Simulation summary

compound, space group, system, functional, remark, result
La4 O1, "Pm-3m, No. 221", -, HSE, -, calculated energy gap 0.0 eV
Pd3 S3 Se2 Te1, "Cm, No. 8", -, HSE06+D3(BJ), -, cell volume per atom 18 A^3/atom
Cu1 P2 Pd1 Sr2, "P-6m2, No. 187", -, r²SCAN, without LO-TO splitting, top zone-centre optical mode 305 cm-1
SiNbC2, I41/amd, -, r²SCAN, -, formation energy per atom 0.2 eV/atom
Li2Al, Cmmm, -, SG4, -, cell volume per atom 16 A^3/atom
Au1 O2 Sc2, "I4/mmm, No. 139", -, r²SCAN, -, ρ 7.227 g/cm3; mean nearest-neighbor separation 2.283 Å; lattice constant a 3.640 Å; c-axis lattice parameter 11.06 Å; mean Sc-site bond distance (CN = 4) 2.073 Å
Bi1 S3 Se1 Tl2 Y1, "Pm, No. 6", -, r²SCAN, -, average bond length from S to its 6 closest atoms 3.030 Å; average bond length from Se to its 6 closest atoms 3.078 Å
Mo2 P4 Ta1 Ti1, "Pmm2, No. 25", -, HSE, without LO-TO splitting, top zone-centre optical mode 432 cm-1
Hf2Cr3Mn, R-3m, -, HISS, -, cell volume per atom 14 A^3/atom
Cd2 Mg1 O5 Zn2, "R3m, No. 160", -, SevenNet-l3i5 (machine-learned potential), -, formation energy per atom -1.5 eV/atom
Mg2 S2 Te3 Zn3, "Imm2, No. 44", -, r²SCAN, -, cell volume per atom 26 A^3/atom
Hf1 Mo1 Sn1, "I4mm, No. 107", -, PET-OMat-S (machine-learned potential), -, cell volume per atom 19 A^3/atom
Al2 Co1 Ni1, "P4/mmm, No. 123", -, GGA-PBEsol, -, cell volume per atom 12 A^3/atom
Ba2 Ca1 S6 Ta1, "C2/m, No. 12", -, OFR2, -, average DOS within approximately ±0.2 eV of the Fermi level 0.726 states/eV per atom
Ta4W, R-3m, -4.5% uniaxial strain along [11-20], rev-vdW-DF2, -, average DOS within approximately ±0.2 eV of the Fermi level 1.046 states/eV per atom; strain-induced change in total energy 21.56 meV atom⁻¹; applied uniaxial stress (σ > 0 for tension) -8.592 GPa
Au1 Ba1 Ge2 In1, "I4mm, No. 107", at the lattice parameters of BaAuAlGe2, GGA-PBEsol, -, phonon-limited basal-plane resistivity at 300 K 11.87 uOhm cm; 300 K lattice-scattering resistivity along c 23.81 uOhm cm; electron-phonon coupling constant λ 0.373; electron mean free path at 300 K 11.61 nm